{"compound": "c-Si", "system": "substitutional zinc atom adjacent to a substitutional zinc atom, charge -1, spin 1/2, about C2h symmetry, nucleus: Si with 1 Zn at 2.33 Å and 3 Si at 2.33 to 2.36 Å, 4.02 Å from the atom with the most spin, mean of 2 alike", "method": "r²SCAN on HSE06 geometries", "remark": "probably depends on the cell's size", "net spin on the atom (in its Voronoi cell) [electrons]": 0.002}
{"compound": "4H-SiC", "space_group": "P6₃mc", "system": "interstitial oxygen atom, 4H polytype, charge -1, spin 1/2, about Cs symmetry, nucleus: C with 4 Si at 1.82 to 1.88 Å, 1.88 Å from the atom with the most spin", "method": "r²SCAN on HSE06 geometries", "remark": "this charge is never the stable one; probably depends on the cell's size", "net spin on the atom (in its Voronoi cell) [electrons]": 0.032}